Calculated properties

## Sn segregated at the fcc Ir Σ5 (310)[001] symmetric tilt GB, substituting for Ir, 4.28 solute atoms per nm²
DFT (r2SCAN) results
remark: the solute changed the boundary's structure
shortest Sn-Ir distance: 2.75 Å
Bader charge of the Sn solute: 1.08 e
expansion normal to the boundary, relative to the clean one: 0.17 Å